DFT results

| compound | system | method | remark | net Rh atom uptake per ALD cycle at 100 °C [atoms/nm²] |
|---|---|---|---|---|
| Rh(CH2CHCH2)3/O2 thermal ALD process for Rh on Rh(111) | doses: 10 Pa for 2 s then 100 Pa for 10 s, with 5 s purges | a mean-field microkinetic model on rev-vdW-DF2 (worse than guessing on published processes) | this model missed its lab check; depends on steps whose barriers are unknown; the model has no sink for the precursor's carbon, so any that stays limits growth; no growth of Rh, with solid C favoured; that may be false, as this functional puts deposition too far uphill | 0.00 |